| formula | space group | case | theory | remark | result |
|---|---|---|---|---|---|
| monoclinic Fe₁₀Si₂Zr | C2/m, No. 12 | Sn atom occupying a Si lattice site, 1 in 4 | GGA-PBEsol | - | cell parameter a 9.416 Å; b 8.234 Å; c-axis lattice parameter 4.671 Å; mean distance between the dopant and its 10 nearest neighbours 2.572 Å; change in cell volume per atom 4.012 % |
| rhombohedral Cd₅HgSbSe₅ | R3, No. 146 | close pair | HSE | - | calculated gap between the highest occupied and lowest unoccupied levels 0.000 eV |
| orthorhombic ordered Mo₀.₅W₀.₅Au₂ | Amm2, No. 38 | - | r²SCAN | - | electronic density of states near the Fermi level (within about 0.4 eV) 0.741 states/eV per atom; alloy formation enthalpy from the Cmcm parent compounds MoAu₂ and WAu₂ -1.007 meV/atom |
| orthorhombic S₃Sr | Aea2, No. 41 | - | PET-OMat-S (machine-learned potential) | - | formation energy per atom -1.03 eV/atom |
| Y2Sc2GaN5 | R-3m | - | r²SCAN | - | calculated largest eigenvalue gap in the neighborhood of the Fermi level 0.741 eV; calculated gap between the highest occupied and lowest unoccupied levels 0.741 eV |
| rhombohedral As₂H₃K₃Na₃P | R3, No. 146 | - | PET-MAD-S 1.6 (machine-learned potential) | - | atomic volume 23.6 A^3/atom |
| La6Co2N | C2/m | (110) surface, 11.2 Å film | r2SCAN+rVV10+SOC | - | work function Φ 2.61 eV |
| rhombohedral CrCsTe₂ | R3̄m, No. 166 | (112̄0) slab, 6.2 Å film | PBEsol+DMFT | - | maximum dynamically screened moment of a d shell in the paramagnetic state 3.864 Bohr magnetons; largest instantaneous d-shell magnetic moment 4.021 Bohr magnetons |
| tetragonal Ag₅Pt₄ | I4/mmm, No. 139 | (110) slab, 12.0 Å film | r²SCAN | - | work function Φ 5.30 eV |
| rhombohedral CaCrF₆ | R3̄, No. 148 | neutral F vacancy, 32-atom cell, from the pure elements | r2SCAN+rVV10 | doubtful: it includes the strain energy of another functional's geometry | formation energy E_f 3.16 eV |
| tetragonal Co₄Fe₅Pd | P4/m, No. 83 | (101) slab, 10.4 Å film | GGA-PBEsol | - | electronic density of states near the Fermi level (within about 0.2 eV) 0.822 states/eV per atom; largest atomic spin magnetic moment 2.997 Bohr magnetons |
| Sr3BiO6 | R-3 | - | GGA-PBEsol | - | stiffness matrix element C33 106.4 GPa; stiffness matrix element C44 30.72 GPa; Hill-averaged Poisson ratio 0.309 |